With HSE06 hybrid DFT, we obtain for a (001) film of Fe3Co4 (~10 Å thick ({100} of the parent cubic lattice), outermost Co replaced by Pd) a theoretical energy band gap of 0.00 eV.
With r2SCAN meta-GGA, we obtain for the (010) orthorhombic Cu2GeSeTe2 surface (Imm2) (film 12.3 angstroms in thickness) (remark: doubtful) a mean density of states in a window of roughly ±0.2 eV centred on E_F of 0.270 states/eV per atom.
With DFT (PBEsol), we obtain for cubic W4Ir3RhNi16 (P-43m) an E_f of -0.12 eV atom⁻¹.
Calculations on monoclinic Al3PAs2 (C2/m) with r2SCAN meta-GGA yield a unit cell dimension a of 6.336 Å, a b-axis lattice constant of 11.10 Å, a length of lattice vector c of 3.642 Å, a mass per unit volume of 4.148 g/cm3, a nearest-neighbor distance averaged over all atoms of 2.556 Å and an average distance from Al to its 6 nearest neighbors of 2.596 Å.
Calculations on the (101) tetragonal Ir3Ga2Al surface (P4/mmm) (film 8.6 angstroms in thickness) with r2SCAN meta-GGA yield a surface formation energy of 2.17 J/m^2.
Calculations on the (11-20) rhombohedral HgGe2S2 surface (R-3m) (film 7.1 angstroms in thickness) with r2SCAN meta-GGA yield a workfunction of 4.38 eV.
With r2SCAN meta-GGA, we obtain for orthorhombic SrCuBi (Cmcm) a unit cell dimension a of 4.632 Å, a b-axis lattice constant of 8.016 Å, a length of lattice vector c of 8.950 Å, a mass per unit volume of 7.199 g/cm3, a nearest-neighbor distance averaged over all atoms of 2.943 Å and an average distance from Bi to its 3 nearest neighbors of 2.673 Å.
With HSE06 hybrid DFT, we obtain for the (11-20) surface of RbLaSe2 (R-3m) (13.2 Å film) an EA of 1.97 eV.
With DFT-LDA, we obtain for full-Heusler FeCo2Ga a net magnetization of 1.26 μB/atom. Measurements on it find a saturation moment per atom of 1.29 μB (at 4.2 or 5 K).
With r²SCAN+SOC, we obtain for tetragonal NbIr4Al5 (P4/mmm) (remark: doubtful: it includes the strain energy of another functional's geometry) an E_f of -0.89 eV atom⁻¹.
With HISS, we obtain for orthorhombic Ca2AlGa7 (C222) (remark: doubtful: it includes the strain energy of another functional's geometry) an enthalpy of mixing ΔH_mix from the I4/mmm end members CaAl4 and CaGa4 of -15.29 meV atom⁻¹.
With BEEF-vdW, we obtain for monoclinic Sc9Hf6AsN11 (Cm) a mean density of states in a window of roughly ±0.4 eV centred on E_F of 0.346 states/eV per atom.
Calculations on monoclinic NaPSe3 (C2/m) with DFT (PBEsol) yield a lowest zone-center optical phonon frequency (negative if imaginary) of 34.04 cm⁻¹, an orientationally averaged electronic relative permittivity ε_r,∞ of 8.834 and a zero-frequency electronic refractive index (directional average) of 2.972.
With HISS, we obtain for the (010) orthorhombic calcium zirconate surface (Cmcm) (film 15.5 angstroms in thickness) an EA of 1.07 eV.
With SevenNet-l3i5 (machine-learned potential), we obtain for a V_Pd^× center (site 1 of 2) in tetragonal CrPtPd6 (P4/mmm) (32-atom cell, chemical potentials of the pure elements) a formation energy of 1.32 eV.
With MACE-MPA-0 (machine-learned potential), we obtain for Cd2Hg2SSe3 (Amm2) a polycrystalline shear wave velocity of 1.435 km/s and a Debye temperature (elastic) of 155.3 K.
Calculations on monoclinic InGa3AlP4Sb (Pm) with r2SCAN meta-GGA yield a volume per atom of 22.9 Å³ per atom.
Calculations on a neutral Hf-on-W antisite in HfTa2WSi2 (Fmm2) (36-atom cell, from the pure elements) with HSE06 hybrid DFT (remark: doubtful: it includes the strain energy of another functional's geometry) yield a formation energy of -1.11 eV.
With PBEsol+DMFT, we obtain for the (100) tetragonal TiFePt2 surface (I4/mmm) (film 3.8 angstroms in thickness) a highest long-lived on-site d-electron moment in the paramagnetic (PM) phase of 2.696 μB and a largest equal-time local magnetic moment of any d shell of 2.851 μB.
With r2SCAN meta-GGA, we obtain for a Vac_C^× center (site 1 of 3) in rhombohedral Hf4VC5 (R-3m) (30-atom cell, chemical potentials of the pure elements) a formation energy of 1.23 eV.
Calculations on a Sn_Al center in hexagonal BeLa3AlS7 (P63) (1 out of 4) with HSE06 hybrid DFT yield a substitution energy of 3.16 eV.
Calculations on a neutral Zr-on-Ga antisite in Zr4GaSnC2 (P-6m2) (32-atom cell, from the pure elements) with r2SCAN meta-GGA yield a formation energy of 1.86 eV.
Calculations on orthorhombic Ca2Ag2BiSb (Pmc21) with r2SCAN meta-GGA yield a mass per unit volume of 6.731 g/cm3, a nearest-neighbor distance averaged over all atoms of 2.997 Å, a unit cell dimension a of 4.625 Å, a b-axis lattice constant of 8.591 Å, a length of lattice vector c of 7.782 Å and an average distance from Sb to its 9 nearest neighbors of 3.092 Å.
Calculations on the (11-20) hexagonal Sr2PdCuAs2 surface (P-6m2) (film 8.4 angstroms in thickness) with r2SCAN meta-GGA yield a nearest-neighbor distance averaged over all atoms of 2.614 Å, a distance between the top and bottom atomic planes of the slab of 6.680 Å and a minimum nearest-neighbour distance of 2.325 Å.